Simulation summary

bilayer of SnSSe (Se-Sn-S from the bottom) on SnSSe (S-Sn-Se from the bottom) in AbC AcB stacking, site order: bottom to top, uppercase = anion | HSE06 on r2SCAN+rVV10 geometries (remark: not checked against measurements) | mean electrostatic potential at the upper layer's atoms minus the lower's 2.6 mV
bilayer In2Te3 in the α-In2Se3 structure with oppositely polarized layers (octahedral sides inward, AbBcA BaCcB stacking), site order: bottom to top, uppercase = anion | rev-vdW-DF2 with spin-orbit coupling (remark: not checked against measurements; a layer's own planes slip at some shifts, so it may keep its form only by symmetry) | mean electrostatic potential at the upper layer's atoms minus the lower's 71.7 mV
an antiparallel bilayer of CdI2 in AbC AcB stacking, sites lettered from the bottom, anions in capitals | HSE06 on r2SCAN+rVV10 geometries (remark: not checked against measurements) | mean electrostatic potential at the upper layer's atoms minus the lower's 4.0 mV